Within HSE06 hybrid DFT, a-Ga-Zn-O (Ga:Zn = 5:1) containing an O_i defect (at a site where it rests at charge 0 as a peroxide ion, with O bonded to Ga at 1.90 Å, and O bonded to Ga at 1.92 Å, Ga at 2.01 Å) (remark: a learned potential made the glass; not checked against measurements, and a related check on crystals missed; the RPA puts such levels lower in energy; one site in one model) is found to have an E$_{CBM}$ - E(0/2−) of 1.61 eV.
Within r2SCAN meta-GGA, the nitrogen-on-oxygen substitutional defect in amorphous indium-gallium-zinc oxide (In:Ga:Zn molar ratio of 1:2:1) (first shell of the O site before the defect is introduced: Ga at 1.85 Å, Zn at 1.94 Å, In at 2.27 Å) (remark: a learned potential made the glass; not checked against measurements, and a related check on crystals missed; the RPA puts such levels lower in energy; one site in one model) is found to have an E$_{CBM}$ - E(1+/1−) of 0.85 eV.
Within HSE06 hybrid DFT, the O-site N dopant in a-In$_{2}$O$_{3}$ (O site, originally CN = 4 with r(O–In) = 2.15, 2.17, 2.20, 2.33 Å) (remark: a learned potential made the glass; not checked against measurements, and a related check on crystals missed; the RPA puts such levels lower in energy; one site in one model) is found to have an E$_{CBM}$ - E(1+/1−) of 0.56 eV.
Within HSE06 (relaxed in HSE06), the nitrogen-on-oxygen substitutional defect in amorphous indium-gallium-zinc oxide (In:Ga:Zn molar ratio of 2:1:2) (on the oxygen site formerly bound to zinc at 1.88 Å, gallium at 2.07 Å and indium at 2.16 and 2.34 Å) (remark: a learned potential made the glass; not checked against measurements, and a related check on crystals missed; the RPA puts such levels lower in energy; one site in one model) is found to have an E$_{CBM}$ - E(1+/1−) of 0.74 eV.
H_O (one H on an O site) in amorphous In-Ga-Zn oxide with In:Ga:Zn = 4:1:1 (mean value over the sites) was studied in HISS (remark: a learned potential made the glass; not checked against measurements; leaves out sites that trap nothing, so probably too deep for the whole film; some of its traps are shallow in r2SCAN, and may ionise in a larger cell), where its E$_{CBM}$ - E(1+/1−) equals -0.67 eV and its depth of the ε(+1/-1) transition level below the CBM, after any downhill hop at each charge equals -0.69 eV.
interstitial O in amorphous In-Ga-Zn-O with an In:Ga:Zn atomic ratio of 1:4:1 (site forming a peroxide in charge state 0, one O bonded to two Ga (1.92 and 1.95 Å), the other to Zn (2.07 Å) and In (2.25 Å)) was studied in HSE06 (relaxed in HSE06) (remark: a learned potential made the glass; not checked against measurements, and a related check on crystals missed; the RPA puts such levels lower in energy; one site in one model), where its E$_{CBM}$ - E(0/2−) equals 1.41 eV.
a defect of charge +2 consisting of holes self-trapped as a peroxide in non-crystalline Ga$_{2}$O$_{3}$ (localized within a few Å of an O site at the valence band maximum, originally coordinated by three Ga at 1.84, 1.92 and 2.11 Å) was studied in HSE06 hybrid DFT (remark: a learned potential made the glass; not checked against measurements, and a related check on crystals missed; one site in one model), where its E$_{CBM}$ - E(2+/0) equals 2.35 eV and its E(2+/0) - E$_{VBM}$ equals 1.03 eV.
missing oxygen atom in amorphous In-Ga oxide with an In-to-Ga atomic ratio of 2:1 (S1 (180-atom structural model)) was studied in HISS (remark: a learned potential made the glass; not checked against measurements), where its +2/0 transition level depth below the conduction band edge, from the global-minimum site of each charge state equals -0.29 eV.